## tetragonal Tl2MgF4 [#139], (001) surface plane
r2SCAN+rVV10 results
ionization potential: 6.10 eV

## Rh2P [Fm-3m], (110) surface
r2SCAN+rVV10 results
electron work function: 4.87 eV

## tetragonal ErV2Ga4 [#139]
r2SCAN results
remark: 4f levels left out
calculated band gap Eg: 0.00 eV

## ZrO2: monoclinic ZrO2 with 2 H added, structure e1e143
Our DFT code (PBEsol) results
total energy change from the initial state: -1.17 eV

## BaPbTi2O6 [I4mm]
HSE06 results
calculated band gap Eg: 3.26 eV

## tetragonal BaAg2ZrTe4 [#121]
r2SCAN results
volumetric mass density: 5.71 g cm⁻³
energy above the convex hull of competing phases: 143 meV atom⁻¹
cohesive energy per atom: 3.66 eV/atom

## HAsO2 [Cmm2]
DD-r2SCANH with spin-orbit coupling results
DD-r²SCANH direct–fundamental gap difference Eg,dir − Eg: 0.04 eV

## HfO2: polar orthorhombic HfO2 with 1 O and 2 Ti added, and 2 Hf removed, in charge state −2, structure ad92e3
Our DFT code (PBEsol) results
total energy change from the initial state: -0.14 eV

## Mn(OH)2·2H2O [C2/m]
r2SCAN+rVV10 results
maximum magnetic moment on an individual atom: 2.49 μB
magnetic polarization J: 0.45 T

## H|Si1Ge1Si1|H at +0.5% strain with 4×10¹² holes per cm²
Quantum ESPRESSO (PBE, charged gate) results
Stark shift ΔEg: -16 meV
applied gate voltage: -0.150 V
capacitance-equivalent thickness (CET): 1.89 nm

## monoclinic LaSBr (lanthanum sulfide bromide) [#14], (100) surface plane
r2SCAN+D4 results
surface energy γ: 0.37 J/m2

## FeSi-type osmium monosilicide [#198]
r2SCAN results
heat of formation: -0.38 eV/atom
observed: formation enthalpy = -65.2 kJ/mol (298 K)